First-principles data

Crystal & Case & Theory & Remark & Result \\
\hline
the gas-phase reaction In(NMe2)3 → In(NMe2)2 + NMe2 & - & PBE0-D3(BJ) & not checked against measurements & bond dissociation enthalpy (BDE) at 298 K 206.3 kJ mol⁻¹; reaction entropy at 298 K and 1 bar 190 J/(mol K) \\
amorphous In-Ga-Zn oxide (In:Ga:Zn = 1:1:4) & H atom (neighbours Zn at 1.64 Å (which has 2 O), Zn at 1.71 Å (4 O); nearest O at 2.57 and 2.82 Å) at an O vacancy holding one H (charge -1; as H on metal; the missing O was bonded to 4 Zn; nearest metals Zn at 1.1 Å, Zn at 1.6 Å, Zn at 2.2 Å, Zn at 3.2 Å and Zn at 3.3 Å) & r²SCAN & such values missed their lab check, which had only other elements; a learned potential made the glass; metals trap two of the electrons, and in HSE06 such forms are almost never as stable as charge +1; includes a lasting rearrangement of the glass & ²H quadrupole coupling constant C_Q 0.066 MHz; electric-field-gradient (EFG) asymmetry η 0.39 \\
Mn substituting for Cu at the metastable form of the Σ5 (310)[001] symmetric tilt grain boundary in θ-CuAl2 & substituting for Cu 2.7 Å from the boundary plane, one solute atom per 0.91 nm² & r²SCAN & not checked against measurements & ΔE$_{seg}$ from a substitutional site in bulk CuAl$_{2}$ (negative = attractive) -0.17 eV \\
clean Ag(111) single-crystal surface & ordered monolayer of the thiol C10H5F17S (R-SH → RS* + ½ H2, R = 1H,1H,2H,2H-perfluorodecyl), grafting density 2.32 molecules/nm², 1 per simulation cell & optB88-vdW on rev-vdW-DF2 geometries & this kind of calculation missed its lab check; without the metal adatoms that real thiolates bind; such changes were mostly too negative; noisy by about 0.05 eV & work function shift ΔΦ on coating 0.30 eV \\